DFT results

1. V_O defect in amorphous In-Ga-Zn oxide, In/Ga/Zn = 1/4/1, sample #4, 174 atoms: HSE06 (relaxed in HSE06) + transition-state theory with r²SCAN prefactors (remark: a learned potential made the glass; not checked against measurements) log10 of the diffusivity's Arrhenius prefactor in cm²/s (charge +2, 100 to 400 °C) -1.1